DFT results

bare tetragonal SrTiO3(001), TiO2-ended, ordered monolayer of the sulfonic acid C4H10O3S (R-SO3H → RSO3* + H*, R = butyl, H* on a surface anion), 3.3 molecules per nm², 1 per cell; rev-vdW-DF2 (remark: not checked against measurements); reaction energy per molecule relative to the uncoated surface and gas-phase molecules (negative = favorable): -2.99 eV; area-normalised energy of reaction between the uncoated substrate and the vapour (negative when exothermic): -9.9 eV/nm²